Pt$_{3}$Te$_{8}$ (P-3m1) / r2SCAN / magnetic moment per atom 0.0 μB per atom